At the HSE06 level, TlIn7Ga16N24 (space group Pm) shows a magnetization M of 0.0 μB per atom.
At the r²SCAN level, CaSb2O6 (space group P63/mcm) shows a B_0 of 110 GPa.
At the r²SCAN, against HSE06's band edges level, the Cl interstitial in Mg3WO6 (space group R3) shows a donor level below the CBM of 2.24 eV, an acceptor CTL w.r.t. VBM of 2.58 eV and a depth ΔE of the deepest defect level from the closer of E_c and E_v of 2.24 eV.
At the r²SCAN+rVV10 level, RbAgZrTeSe2 (space group Cmcm) shows a magnetization M of 0.0 μB per atom.